Calculated properties

alpha-cristobalite-like CO2 (P41212), (001) surface, 16.9 Å film
functional: PBE
γ_surf: -0.73 J/m2